Simulation summary

HSE06 on r²SCAN geometries run on amorphous indium gallium zinc oxide with an atomic ratio of In:Ga:Zn = 1:1:4, In atom (with a share of the trapped electrons; neighbours O at 2.15, 2.23, 2.29 and 2.31 Å; nearest metal Zn at 2.72 Å; 1.51 Å from the defect) at an O vacancy (charge 0; the missing O was bonded to 2 In and 2 Zn; nearest metals In at 1.5 Å, Zn at 1.8 Å, Zn at 2.2 Å, Ga at 3.0 Å and In at 3.1 Å) (remark: such values missed their lab check, which had only other elements; a learned potential made the glass) finished: indium-115 quadrupolar coupling C_Q = -261 MHz, η_Q = 0.57
binary-encounter-Bethe (BEB) theory on Hartree-Fock orbitals with an ωB97M-V threshold run on gaseous GaH(OH), name: hydrido(hydroxo)gallium (remark: this method missed its lab check) finished: peak value of the total electron ionisation cross-section Q_ion = 5.26 Å²
RPBE on rescaled r²SCAN geometries run on excess fluorine atom in a-Ta50N32O18, in one cell, at the most stable site, with nearby atoms Ta 2.09, Ta 2.12, Ta 2.23, O 2.40 Å away, without zero-point energy (remark: not checked against measurements; a learned potential made the glass) finished: E_sol (most stable site, per atom, vs. F2 gas) = -3.36 eV
G0W0@ωB97X-D3(BJ)//ωB97X-D3(BJ) run on gaseous P(SMe)3, name: tris(methanethiolato)phosphine (remark: not checked against measurements) finished: vertical ionization energy from occupied level 12 (counted from the HOMO, degenerate levels as one) = 20.3 eV, vertical ionization energy from occupied level 13 (counted from the HOMO, degenerate levels as one) = 22.0 eV, vertical ionization energy from occupied level 14 (counted from the HOMO, degenerate levels as one) = 24.2 eV, vertical ionization energy from occupied level 15 (counted from the HOMO, degenerate levels as one) = 25.0 eV
HSE run on cassiterite (SnO2), fluorine–gallium defect pair (F_O–Ga_Sn), in its lowest form at each charge (remark: not checked against measurements) finished: V_rel (q = 0) = -3.7 Å^3, dE_f/dε for biaxial strain in the (001) plane, tension positive, q = 0 = 46 meV/%, ∂E_form/∂ε for [100] uniaxial loading with free lateral relaxation, tensile strain positive, charge 0 = 10 meV/%
r²SCAN run on amorphous indium gallium zinc oxide with an atomic ratio of In:Ga:Zn = 1:3:6, O atom (bonded to 1 Ga and 3 Zn; 3.44 Å from the defect) at interstitial H (charge +1; as a hydroxyl; nearest metals Zn at 2.3 Å, Zn at 2.4 Å, Zn at 2.8 Å, Zn at 2.9 Å and In at 2.9 Å) (remark: not checked against measurements; a learned potential made the glass; without the cell's charged background, about 0.2 eV higher per unit of positive charge; with the core hole its sign may differ) finished: initial-state chemical shift of the O 1s binding energy from its mean in the defect-free film = 0.87 eV, O 1s binding energy shift without final-state effects, relative to the same atom in the absence of the defect = 0.41 eV
r²SCAN+rVV10 run on a Ge dangling bond (backed by two Si and one Ge) near the interface of SiO2 on relaxed Si0.5Ge0.5(001), 0.5 Å into the Si0.5Ge0.5 from interface 2, total charge 0, reaction: Ge-H + HCl → Ge-Cl + H2 (remark: one path at one site in one model; not checked against measurements) finished: E_TS − [E(neutral passivated site) + E(HCl, gas)] = 1.30 eV, final-state energy relative to the isolated neutral passivated site and gas-phase HCl = 0.19 eV, energy of the separated products relative to the separated reactants = -0.37 eV
HSE run on single Al adatom on a freestanding 1T-SnS2 monolayer (remark: the same atoms are lower as another defect; such sites, shapes and spins missed their lab check) finished: spin magnetic moment per supercell, charge state +2 = 1 μB, shortest Al–S interatomic distance at charge +2 = 2.21 Å, Bader charge of Al for the defect in charge state +2 = 2.23 e, spin magnetic moment per supercell, charge state +1 = 0.0 μB, shortest Al–S interatomic distance at charge +1 = 2.26 Å, Bader charge of Al for the defect in charge state +1 = 2.24 e
r²SCAN on r²SCAN+rVV10 geometries run on bare hexagonal La2O3(0001), surface O atom (bonded to 4 La; 1.0 Å below the adsorbate-free surface's top heavy atom) beside reacted acetylacetone (enol) (split into C5H7O2 (on La) and H (on O)), coverage 0.83 per nm² (remark: other products may be lower) finished: ground-state partial charge on O from Bader analysis = -1.35 e
GGA-PBEsol run on a (111) superlattice of perovskite BaTiO3 and BaZrO3, 2 and 2 cation planes in turn, stress-free, space group P1, pseudocubic axes a ≤ b ≤ c, single domain at 0 K and fixed strain (remark: the same calculation in r2SCAN+rVV10 missed its lab check; a very soft mode makes the permittivity uncertain normal to the layers; functionals disagree on whether it's polar; the cell is polar, so this may be a frozen ferroelectric's response) finished: lowest principal static dielectric constant = 107, principal static dielectric constant ε_2 (ε_1 ≤ ε_2 ≤ ε_3) = 119, largest principal static dielectric constant = 790
B3LYP-D4/C-PCM run on first transition state in the aqueous cleavage of the Sn-O bond of Sn(CH3)(OH)2-OSn(OH)2CH3 (a cluster model of a tin-oxo resist) by HCl, 3 further explicit waters, etchant at 1 mol/L, its parts already together, a path on which the metal first binds the new group; at this point: Sn-Cl forms finished: Sn–O distance to the leaving group = 2.052 Å, imaginary frequency (absolute value) = 43 cm⁻¹, length of the forming Sn–Cl bond = 3.243 Å, ∠(forming bond, bond to LG) = 141 °
HSE06 ΔSCF on r²SCAN+rVV10 geometries run on pristine anatase TiO2(101), surface Ti atom (bonded to 5 O, and to O of the adsorbate; 0.7 Å below the adsorbate-free surface's top heavy atom) beside intact adsorbed CF3COOH, coverage 0.86 per nm² (remark: its lab check passed, but had no case like this; less sure for a transition metal in a compound) finished: Ti 2p3/2 BE shift from the substrate signal = 0.10 eV
HSE run on zinc-blende GaAs (F-43m), B on Ga's site next to a vacancy of Ga, charge 0, spin 3/2, about Cs symmetry, nucleus: As with 1 B at 2.13 Å and 2 Ga at 2.49 to 2.50 Å, with the most spin (remark: the ground state is unsure) finished: arsenic-75 quadrupolar coupling constant C_Q = 81.3 MHz, quadrupolar asymmetry parameter η_Q = 0.30, site spin magnetisation (Voronoi-cell integration) = 0.581 electrons, PAW-sphere s spin population of the atom = 0.016 electrons, spin-up minus spin-down p occupation in the atom's PAW sphere = 0.292 electrons
HSE06 ΔSCF on r²SCAN+rVV10 geometries run on low-cristobalite SiO2 (101) facet terminated by single silanols at 4.9/nm², C atom (in C6H16NSi; bonded to 3 H and Si; one of 2 alike) of the adsorbed product of the step O-H* + SiMe3(NEt2) → O-SiMe2(NEt2)* + CH4, coverage 0.61 per nm² (remark: not checked against measurements; the product may have lower forms) finished: core-level C 1s binding-energy shift (relative to C bonded to 3 H and Si in gaseous SiMe3(NEt2)) = 0.38 eV
ωB97M-V without VV10//ωB97X-D3(BJ) run on gaseous NiF(iPr-amd), name: (N,N'-diisopropylacetamidinato)fluoronickel (remark: not checked against measurements) finished: mean static electronic polarizability ⟨α⟩ = 20.9 Å^3
r²SCAN run on Al substituting for Si near the interface between Si4O5N2 and Si(001), 1.5 Å into the amorphous Si4O5N2 from interface 2, at a site bonded to 1 N + 3 O (remark: one site in one model; shallow levels aren't counted) finished: charge state of lowest formation energy over the whole Si band gap = -1 e
RPBE + transition-state theory with a kT/h prefactor run on near-interface Ga dangling bond with three As back-bonds at HfO2/GaAs(110), 1.0 Å into the GaAs from interface 1, the upper (110) face of GaAs against HfO2, total charge 0, reaction: Ga-H → bare Ga + H in a nearby bond (remark: one path at one site in one model; the bonds that change differ from those named; not checked against measurements) finished: log10 k_f (k_f in s⁻¹, ZPE-corrected) at 125 °C = -6.4, log10 k_f (k_f in s⁻¹, ZPE-corrected) at 400 °C = 1.7, log10 of the ZPE-corrected reverse rate constant in s⁻¹ at 125 °C = 5.8, log10 of the ZPE-corrected reverse rate constant in s⁻¹ at 400 °C = 8.9
rev-vdW-DF2 run on SiH3SiHSiH3* on iPr-DAD-precovered Si-terminated CoSi2(111) (0.7 iPr-DAD per nm²), 1.49 nm² cell, iPr-dad: 1,4-diisopropyl-1,4-diazabutadiene (remark: a pose with a barely broken bond is lower; an adsorbed state may be short-lived) finished: shortest Si-Co distance (adsorbate Si, surface Co) = 2.36 Å, shortest Si(adsorbate)–Si(surface) bond length = 2.83 Å, longest intra-adsorbate Si-H bond length = 1.52 Å, length of the Si–Si bond in the adsorbed state = 2.38 Å
RPBE + transition-state theory with a kT/h prefactor run on Si DB with three O nearest neighbours near the Si(001)/SiO2 interface (model #4), 3.3 Å into the amorphous SiO2 from interface 1, total charge 0, reaction: Si• + H2O → Si-OH + H (remark: one path at one site in one model; the bonds that change differ from those named; a higher saddle may be missing; only one step of a longer route, starting from an intermediate; not checked against measurements) finished: log10 of the ZPE-corrected reverse rate constant in s⁻¹ at 125 °C = 6.4, log10 of the ZPE-corrected reverse rate constant in s⁻¹ at 400 °C = 9.3
HSE06-D3(BJ)//r²SCAN+rVV10 with a ωB97M-V cluster correction run on amorphous Si3N4 with 4.3 NH2 and 4.3 NH per nm², etch step (*N)3SiF + HCl(g) → (*N)2SiClF + *NH (HCl breaking the Si-N back bond), at the Si that starts bonded to F at 1.61, N at 1.74, N at 1.74 and N at 1.75 Å, whose 1.74 Å bond breaks, 1.16 nm² cell (remark: r2SCAN+rVV10 missed its lab check on barriers; a higher saddle may lie on the way; a proton is already shared or passed in the adsorbed state; its edge-sharing tetrahedra may be unusually reactive; one patch of a glass that a learned potential made; one site of one small amorphous model; the saddle covers only a later part of the step; the surface is metastable, as it has a lower form) finished: intrinsic activation barrier (referenced to the adsorbed reactants) = 2.31 eV
r²SCAN+rVV10 run on initially bare Mo(211), after adsorbing 6.2 S per nm², 0.97 nm² cell (remark: from a provisional projection; r2SCAN+rVV10's magnetism here may be an artefact) finished: mean S-Mo ICOHP for added sulfur bonded to 4 Mo = -2.66 eV, mean ICOBI per S–Mo bond, added S with 4 Mo neighbors = 0.42
transition-state theory on r²SCAN+rVV10 run on InGaZnO4 in the amorphous state, one Ne atom, at one cell's bottleneck, in a ring of 1 Ga, 1 In, 2 Zn and 4 O atoms, centred 1.48 Å from the nearest atom of the undisturbed glass, closest contact Ne to O 2.21 Å (remark: not checked against measurements; a learned potential made the glass; bonds of the glass change; uncertain by an order of magnitude or more; a real film may be far more permeable) finished: log10 of that cell's dilute-gas permeability in mol/(m s Pa) at 25 °C = -54.9, log10 of that cell's dilute-gas permeability in mol/(m s Pa) at 200 °C = -39.8, log10 of that cell's dilute-gas permeability in mol/(m s Pa) at 400 °C = -32.2
RPBE//rev-vdW-DF2 run on H abstraction from adsorbed BH2OC(CH3)(CHC(CH3)(O)), giving BHOC(CH3)(CHC(CH3)(O))* + H*, on Rh(211) (remark: a lower, chelated state may have been missed) finished: E_TS − E_IS, with the adsorbed reactant as initial state = 0.26 eV
one-shot HSE06 on r²SCAN+rVV10 orbitals and geometries run on slab model of the tetragonal HfO2 (101) surface (P42/nmc, free-standing, 5 cation layers), indexed on a 3.6 × 3.6 × 5.2 Å cell, with 1 NH3 taken up on each face per 45 Å² cell (remark: not checked against measurements; the bare film is only metastable; it may have no barrier to the lower form; only metastable) finished: ΔE_ads per NH3 vs. the bare slab (exothermic if negative) = -1.218 eV
r²SCAN with HSE06 band edges + a polaron self-interaction correction run on hafnon (HfSiO4), substitutional cadmium on the hafnium site (Cd_Hf) (remark: a charge may not be stable; such peaks were too low in GaN) finished: free-to-bound emission peak (radiative electron capture, initial q = -1) = 4.64 eV
r²SCAN run on monoclinic ZrO2, substitutional selenium on the oxygen site (Se_O), on the O site with 4 Zr neighbours at a mean 2.21 Å, net spin 0 μB at charge +4 and 1 μB at charge +3, in a metastable form at charge +3 (remark: it has rearranged away from the named sites; one charge is never the lowest (negative U); this method missed its lab check) finished: (4+/3+) level relative to the valence band maximum = 1.90 eV, (4+/3+) level's depth below the conduction band minimum = 2.25 eV
r²SCAN+rVV10 run on OH-passivated Si(111) with one OH per outermost Si atom, etch step (*Si)3Si(OH) + HBr(g) → (*Si)2SiBr(OH) + *SiH (HBr breaking the Si-Si back bond), 1.15 nm² cell (remark: its k-points omit Γ, so the gap may be too wide) finished: energy of the highest occupied state of the initial slab, referenced to vacuum = -4.56 eV, vacuum-referenced lowest unoccupied eigenvalue of the slab prior to the step = -3.26 eV, highest occupied eigenvalue of the reacted slab, referenced to the vacuum level, with no gas-phase products present = -4.94 eV, lowest unoccupied eigenvalue of the reacted slab, referenced to the vacuum level, with no gas-phase products present = -3.56 eV
ωB97M-V/SMD//B3LYP-D4 with no outer waters run on monoanion [Pd(C2O4)(OH)(H2O)]⁻ in water solution, square planar, singlet, ligand bound by 2 carboxyl O; ligand, in any protonation state: oxalate finished: WBI_min(Pd–O_carboxyl) = 0.30, largest palladium–carboxyl oxygen Wiberg bond order = 0.37, Pd-OH bond order (Wiberg) = 0.48, WBI for the Pd–O_water bond = 0.25
HSE run on interstitial hydrogen near the interface between nitrided SiO2 and 4H-SiC(11-20), 1.4 Å into the amorphous SiO2 from interface 1, bonded to 1 N at charge +1, bonded to 1 Si at charge -1, Fermi level at the VBM of 4H-SiC, against H2 molecules (remark: one site in one model; not checked against measurements) finished: E^f (q = -1) = 3.86 eV
RPBE ΔSCF on r²SCAN+rVV10 geometries run on bare TiN(100) surface, surface Ti atom (bonded to H and 5 N; 0.1 Å below the adsorbate-free surface's top heavy atom; one of 2 alike) beside intact adsorbed SiH3Cl, coverage 0.86 per nm² (remark: its lab check passed, but had no case like this; at best metastable, as a reacted form is lower) finished: Ti 2p3/2 BE shift from the substrate signal = -0.02 eV
r²SCAN-D4/SMD//B3LYP-D4 run on aqueous oxidation of the Si-Si bond of SiF-Si across the dimer of a nine-atom cage cut from Si(100) and capped with H (a cluster model of silicon) by HO2⁻, 3 further explicit waters, etchant at 1 mol/L, multistep oxidation (remark: this method missed its lab check) finished: free energy of the adduct intermediate relative to the isolated reactants at 25 °C = -27.4 kJ mol⁻¹, Gibbs free energy change from the separate reactants to transition state 2 (Si–O bond formation, Si–Si and O–O bond rupture, H transfer) at 25 °C = -28.2 kJ mol⁻¹
TASK run on an O vacancy with added N near the interface of amorphous HfO2 on monolayer MoS2, 1.1 Å into the amorphous HfO2 from interface 1 (remark: one site in one model; the defect moves or rebonds away from this site; the same calculation in HSE06 missed its lab check) finished: +3/+1 transition energy above the valence-band top of single-layer MoS2 = 0.10 eV